First-principles data

α-cristobalite SiO₂(101) surface with 4.9 single silanol groups per nm², surface O atom (bonded to Si, and to Hf of the adsorbate; 0.1 Å above the adsorbate-free surface's top heavy atom) beside the adsorbed product of the step O-Hf(MeCp)2(OMe)* + NH3 → O-Hf(MeCp)2(NH2)* + MeOH (earlier: Hf(MeCp)2Me(OMe) binds at O-H and loses Me as CH4), coverage = 0.61/nm2
functional: r2SCAN ΔSCF on r2SCAN+rVV10 geometries
remark: its lab check passed, but had no case like this; the product may have lower forms
binding energy Eb of the oxygen 1s level with respect to the vacuum level of the surface without adsorbates (calibrated to one measured line): 536.29 eV
O 1s CLS relative to the substrate component: -1.69 eV
initial-state O 1s chemical shift referenced to the substrate signal: -0.93 eV
O 1s XPS shift due to final-state effects, measured from the substrate's own peak: -0.76 eV

amorphous Si3N4 with 4.3 NH2 and 4.3 NH per nm², MoCl5 adsorbed on a full inhibitor layer of pivalic acid (bound by tBuCOOH + NH2* → C5H9O2* + NH3; 3.4 per nm²), 1.16 nm² cell, gas at 10 Pa
functional: transition-state theory on HSE06-D3(BJ)//r2SCAN+rVV10
remark: not checked against measurements; its electronic state is in doubt; one patch of a glass that a learned potential made; the slab has a lower form; with estimated vibrations
log10(θ) at adsorption-desorption equilibrium for the intact molecule, 400 °C, reactions ignored: -10.0

Mo(110) with one Mo atom 2.1 Å below the surface replaced by S
functional: rev-vdW-DF2
height of the sulfur atom over the uppermost atoms of the pristine surface: -1.99 Å
shift of S from its lattice site: 0.35 Å
nearest-neighbor S–Mo distance: 2.38 Å
partial charge on S from Bader analysis: -0.91 e
maximum relaxation distance of any host atom: 0.23 Å

gaseous GeI3, name: triiodogermyl radical
functional: ωB97M-V//ωB97X-D3(BJ)
cation relaxation energy (E_relaxed − E_neutral geometry): -0.81 eV
energy change of the anion on relaxation from the neutral geometry: -0.80 eV